Simulation summary

With RPBE at r2SCAN's lattice, we obtain for C replacing Si neighboring S replacing O in alpha-quartz SiO2 [No. 154] (charge +1, C1 symmetry, local vibrational mode: the 2nd highest of 2) (remark: its lab check passed, but had no case like this) a ν_harm of 1410 cm^-1.